Computed values

Task: estimate the r2SCAN on r2SCAN+rVV10 geometries result for a C atom (in C2H3O; bonded to O and C, and to Si and Ni of the surface) of reacted acetic acid (split into C2H3O (on Ni and Si) and OH (on Si)) on clean NiSi(010) (Pnma setting, b the shortest axis) (coverage 0.89 × 10¹⁴ cm⁻²) (remark: the thin slab distorts; the surface is metastable, as it has a lower form; other products may be lower).
Answer: Bader charge on C in the ground state -0.20 e, Bader charge of C with the core hole (hole charge included) -0.81 e and screening electrons gained by the adsorbate with the core hole (Bader count, which overstates charge transfer) 0.96

Q: What does PBEsol give for the polar Pca2₁ phase of ZrO₂ with 6.25 cat.% Ge (film orientation (111), biaxial strain +2%, one Zr₃₀Ge₂O₆₄ SQS, switching path: uniform, via tetragonal) (remark: the same calculation in r2SCAN+rVV10 missed its lab check; the polar phase is strongly distorted; the tetragonal structure is distorted; real films switch at far lower fields)?
A: The Ec,int from the path's maximum slope, forward direction is 8.6 MV/cm and the Ec (intrinsic, max. path slope, backward) is 5.8 MV/cm.

Task: estimate the transition-state theory on r2SCAN+rVV10 result for the reaction O-H* + SiHCl3 → O-SiHCl2* + HCl on amorphous SiO2 with 4.1 OH per nm² (1.45 nm² cell, gas at 10 Pa) (remark: this method missed its lab check on sticking probabilities; one patch of a glass that a learned potential made; the adsorbed and transition states count from slightly different forms of the surface; the reference surface relaxed to a lower form; the slab has a lower form).
Answer: Arrhenius activation energy for reaction from the adsorbed state (250 °C) 0.71 eV, log10 of the prefactor of the reaction from the adsorbed state in s⁻¹ at 250 °C 10.3 and log10 of the first-order rate constant for reaction of the adsorbed species, in s⁻¹, at 250 °C 3.4

Q: What does r2SCAN give for TiSi2 (space group Fddd) (C54 structure, axes b < a < c, in tension along [001], other stresses relaxed) (remark: past the first instability in r2SCAN)?
A: The transverse strain perpendicular to the loading direction and to [100] at 25% tensile strain is -3.5 %.

Task: estimate the HSE06 result for substitutional Rh in diamond (carbon) (charge-state-specific ground-state geometry).
Answer: Ω_rel at q = 0 11.9 Å³, strain derivative of the formation energy in charge state 0 under tensile biaxial strain in the (001) plane -617 meV/%, strain derivative of the defect formation energy for uniaxial stress along [110] (tensile strain positive), charge state 0, minimum over defect orientations -348 meV/% and strain derivative of the defect formation energy for uniaxial stress along [110] (tensile strain positive), charge state 0, maximum over defect orientations -263 meV/%

Q: What does rev-vdW-DF2//r2SCAN+rVV10 give for the etch step (*N)3Si(NH2) + H2O(g) → (*N)3Si(OH) + NH3(g) (H2O replacing NH2) on NH₂/NH-terminated a-Si₃N₄ (4.3 NH₂ nm⁻², 4.3 NH nm⁻²) (scission of the 1.72 Å bond at the Si with starting Si-N bonds of 1.72, 1.75, 1.77 and 1.77 Å, in-plane cell area 1.16 nm²) (remark: not checked against measurements; its edge-sharing tetrahedra may be unusually reactive; one patch of a glass that a learned potential made; one site of one small amorphous model; the surface is metastable, as it has a lower form)?
A: The net energy change from isolated reactants to isolated products is -0.52 eV, the adsorbed product complex energy with respect to the isolated reactants is -0.74 eV and the energy required to desorb the volatile reaction product is 0.22 eV.

Task: estimate the HSE06 result for an O vacancy (charge +1; the missing O was bonded to 2 Ga and 3 Zn; nearest metals Ga at 1.6 Å, Zn at 2.3 Å, Zn at 2.4 Å, Ga at 2.4 Å and Zn at 2.4 Å) in amorphous InGaZnO4 of low density (5.53 g/cm³) (remark: not checked against measurements; a learned potential made the glass).
Answer: energy of charge state q minus the mean energy of states q−1 and q+1 (q is never stable when positive) 0.62 eV

Q: What does r2SCAN with spin–orbit coupling give for ZrTi2O (space group Cmmm) (r2SCAN structure, axes c < a < b)?
A: The average Fermi velocity is 3.95 ×10⁵ m/s.

Task: estimate the r2SCAN+rVV10 result for the etch step (*Si)2(*SiH)SiH + Cl2(g) → (*Si)(*SiH)SiHCl + *SiCl (Cl2 breaking the Si-Si back bond) on H-terminated Si(100)-(2×1), one H per dimer atom (1.18 nm² surface cell).
Answer: ΔZPE of adsorption before reaction 0.01 eV

Task: estimate the LAK + Boltzmann transport with a constant mean free path result for cubic Laves phase ZrMo₂ (r2SCAN-relaxed structure) (remark: the same calculation in r2SCAN missed its lab check).
Answer: apparent charge-carrier density from the modulus of the mean Hall constant at 295 K 49.7 ×10²² cm⁻³ and μ_Hall/ℓ (T = 295 K, MFP ℓ in nm) 0.102 cm²/(V s)

Q: What does r2SCAN give for diffusion of interstitial As in zircon-type ZrSiO₄ (path: the lowest for long-range travel along one line, charge -1) (remark: not checked against measurements)?
A: The activation barrier for hopping is 0.61 eV.

Q: What does ωB97M-V//ωB97X-D3(BJ) give for gaseous HCl (name: hydrogen chloride)?
A: The chlorine 3p content of the orbital vacated by vertical electron removal is 100 % and the RMS radius of the orbital vacated by vertical ionization is 1.1 Å.

Q: What does optB88-vdW//rev-vdW-DF2 give for the O-transfer step from adsorbed O₃ to the Ru(101̄5) surface, O₃* → O₂* + O* (remark: not checked against measurements)?
A: The ΔE of reaction with adsorbates at infinite separation is -3.36 eV.

Q: What does r2SCAN give for an interstitial Li atom in wurtzite zinc(II) oxide (space group P6₃mc) (q = +1) (remark: such values missed their lab check, which had only other elements)?
A: The initial-state Zn 2p core-level shift (CLS) in binding energy vs. pristine bulk, mean over 3 atoms 2.4 Å from the defect centre is 0.81 eV and the initial-state Zn 2p core-level shift (CLS) in binding energy vs. pristine bulk, mean over 3 atoms 2.5 Å from the defect centre is 0.72 eV.

Q: What does r2SCAN-D4//ωB97X-D3(BJ) give for the process e⁻ + HfCl(NH₂)₂ → HfCl(NH₂) + NH₂⁻ (dissociative attachment, gas phase) (remark: not checked against measurements; the spin-orbit correction may lower a closed shell slightly too much)?
A: The minimum energy thermochemically required for the reaction at 0 K is 4.04 eV.

Task: estimate the scalar-relativistic LDA result for the hydrogen–xenon neutral-atom pair in isolation (lowest state found, referenced to the free atoms) (remark: not checked against measurements).
Answer: potential energy of interaction with the atoms 0.05 Å apart 10035.4 eV, potential energy of interaction with the atoms 0.07 Å apart 6262.5 eV, potential energy of interaction with the atoms 0.1 Å apart 3634.8 eV, potential energy of interaction with the atoms 0.125 Å apart 2519.5 eV, potential energy of interaction with the atoms 0.15 Å apart 1846.5 eV and potential energy of interaction with the atoms 0.2 Å apart 1108.7 eV

Task: estimate the rev-vdW-DF2//r2SCAN+rVV10 result for MeCHO adsorbed on bare Cu2O(111) (intact molecule, surface coverage 0.81 nm^-2) (remark: distant slab atoms move, so it may depend on the cell's size; the surface is metastable, as it has a lower form).
Answer: energy of adsorption, negative when adsorption is favorable -1.08 eV

Task: estimate the scalar-relativistic r2SCAN result for the cobalt–iridium neutral-atom pair in isolation (lowest electronic state found, unrestricted calculation) (remark: spin-contaminated, so the true ground state's may differ).
Answer: net number of unpaired spins at a separation of 0.6 Å 2

Q: What does rev-vdW-DF2//r2SCAN+rVV10 give for the reaction O-H* + HfCl4 → O-HfCl3* + HCl at a full inhibitor layer of (dimethylamino)trimethylsilane (bound by SiMe3(NMe2) + H* → SiC3H9* + C2H7N; 2.5 per nm²) on Ru(0001) surface covered by disordered RuO₂ with 3.8 OH/nm² (Ru native-oxide model) (1.57 nm² supercell) (remark: not checked against measurements; its electronic state is in doubt; one patch of a glass that a learned potential made; other bonds change too; the inhibitors move aside, over an unknown barrier)?
A: The E(separated products) − E(separated reactants) is -0.72 eV.

Q: What does transition-state theory on optB88-vdW//r2SCAN+rVV10 give for the reaction Mo(NMe2)4 → Mo(NMe2)3* + NMe2* (Mo(NMe2)4 = tetrakis(dimethylamido)molybdenum) on bare Pt(111) (1.07 nm² cell, gas at 10 Pa) (remark: r2SCAN+rVV10 missed its lab check on sticking probabilities; a higher saddle may lie on the way; crowded by its periodic images; its electronic state is in doubt; other bonds change too; the product can fall back, so it assumes a further step that takes 1 s)?
A: The log10 of the net rate per site in s⁻¹ at 150 °C, ignoring competing reactions is -0.4, the log10 of the net rate per site in s⁻¹ at 250 °C, ignoring competing reactions is 0.0, the log10 of the net rate per site in s⁻¹ at 350 °C, ignoring competing reactions is 0.3 and the log10 of the net rate per site in s⁻¹ at 450 °C, ignoring competing reactions is 0.6.

Task: estimate the r2SCAN on HSE06 geometries result for the N-B pair (Nᵢ–B_Ga) in wurtzite gallium(III) nitride (space group P6₃mc) (charge 0, spin 1/2, about Cs symmetry, nucleus: Ga with 4 N at 1.92 to 1.94 Å, 2.97 Å from the atom with the most spin).
Answer: ⁶⁹Ga quadrupole coupling constant 11.5 MHz and atomic spin population (Voronoi partitioning) 0.000 electrons

Q: What does a collision-limit estimate on r2SCAN-D4//PBE0-D3(BJ) give for the gas-phase reaction Rh(allyl)(C2H4)2 → Rh(allyl)(C2H4) + C2H4 (remark: not checked against measurements)?
A: The log10(k∞,max/s⁻¹) at 200 °C is 3.9, the log10(k∞,max/s⁻¹) at 300 °C is 6.4 and the log10(k∞,max/s⁻¹) at 400 °C is 8.2.

Q: What does PBEsol give for Co migration by the interstitial mechanism in HfZrO4 (space group Pc) (an ordered alloy, path: the lowest for long-range travel along one line, charge 0) (remark: a rival form or path lies close; not checked against measurements)?
A: The activation volume for migration (positive when the barrier increases with pressure) is 4.7 Å³.

Q: What does PBE0-D3(BJ) give for gaseous Ga(nPr)Cl2?
A: The dipole moment of the molecule, μ is 3.33 D, the highest occupied molecular orbital eigenvalue, ε_HOMO is -8.38 eV, the computed ΔE_HOMO-LUMO is 7.24 eV, the vibrational zero-point energy is 252.6 kJ/mol, the standard molar entropy at 298 K is 406 J/(mol K) and the ω of the strongest IR band (harmonic) is 426 cm⁻¹.

Q: What does LC-ωPBE-D3(BJ)/SMD//B3LYP-D4 give for the aqueous cleavage of the Si-O bond of Si(OH)3-OB(OH)3⁻ (a cluster model of borosilicate glass) by HF with H3O⁺ (3 further explicit waters, etchant at 1 mol/L, its parts already together, associative path) (remark: this method missed its lab check)?
A: The Gibbs free energy barrier at 25 °C (largest rise from the reactants or any preceding minimum) is 51.0 kJ/mol and the log₁₀(k_TST/s⁻¹) per bond (25 °C, [preassociated etchant] = 1 M) is 3.9.

Task: estimate the rev-vdW-DF2 with HSE06 band edges result for W replacing Ga in ZB gallium(III) arsenide (μi = μi(pure element) for every species) (remark: not checked against measurements).
Answer: defect formation energy with EF halfway between the VBM and CBM 3.54 eV and stable charge state q at midgap EF 1 e

Task: estimate the r2SCAN result for an O atom (bonded to 1 In, 1 Ga and 1 Zn at 1.82 to 2.25 Å) in amorphous In-Ga-Zn-O (In:Ga:Zn = 1:1:2) (quenched structure 5, no defects) (remark: such values missed their lab check; a learned potential made the glass).
Answer: C_Q (e²qQ/h) of ¹⁷O 5.56 MHz and asymmetry ηQ of the quadrupole coupling tensor 0.35

Q: What does rev-vdW-DF2 give for O loss from MoO(acac)* to give Mo(acac)* and O* on Mo(110) (acac: acetylacetonate) (remark: the barrier may be far too high, as the path may not begin at the reactant's lowest pose)?
A: The molybdenum-oxygen distance in the activated complex (bond being broken) is 3.06 Å, the magnitude of the TS imaginary frequency with the slab atoms held fixed is 55 cm⁻¹, the net charge on the adsorbate at the saddle point (Bader partitioning) is -2.13 e and the ZPE(TS) − ZPE(reactant state) is -0.01 eV.

Task: estimate the a collision-limit estimate on CCSD(T)//PBE0-D3(BJ) result for the gas-phase reaction InBr3(NCMe) → InBr3 + MeCN (NCMe: acetonitrile) (remark: not checked against measurements).
Answer: log10(k∞,max/s⁻¹) at 200 °C 8.1, log10(k∞,max/s⁻¹) at 300 °C 9.7 and log10(k∞,max/s⁻¹) at 400 °C 10.8

Q: What does HISS give for interstitial B in zinc-blende SiGe (space group F-43m) (an ordered alloy, net spin 1 μB at charge 0 and 0 μB at charge -1, in a metastable form at charge -1) (remark: one charge is never the lowest (negative U); a lower electronic state was found; such barriers missed their lab check, and real ones can be far lower)?
A: The Eb,n (classical, CC diagram, q = 0 before capture) is 0.03 eV and the non-radiative electron-capture barrier by Marcus theory, starting from charge state 0 is 0.02 eV.

Task: estimate the r2SCAN result for an extra Cu atom in amorphous Na2Si2O5 (charge 0, mean over cells' lowest sites) (remark: this method missed its lab check; a learned potential made the glass; charge or spin leaves the guest in some cells).
Answer: NN distance around Cu 1.90 Å

Task: estimate the ωB97M-V/C-PCM//B3LYP-D4 result for the aqueous cleavage of the Si-C bond of Si(OH)3-CH2SiH3 (a cluster model of SiC or SiCO) by H3PO4 (3 further explicit waters, etchant at 1 mol/L, dissociative path) (remark: this method missed its lab check).
Answer: free energy of the pre-reaction complex with respect to the isolated reactants at 25 °C 25.4 kJ/mol, Gibbs free energy change from the isolated reactants to the first intermediate, in which the bond remains intact, at 25 °C 145.9 kJ/mol, Gibbs energy of the second reaction intermediate referenced to the infinitely separated reactants (after bond scission, with no group in its place, 25 °C) 124.2 kJ/mol, Gibbs energy of the third intermediate relative to the separated reactants (with the bond broken and nothing in its place, 25 °C) 125.4 kJ/mol, ΔG(TS4) vs. separated reactants (Si-O formation, 25 °C) 129.4 kJ/mol and Gibbs free energy change from the separated reactants to the product complex at 25 °C -67.4 kJ/mol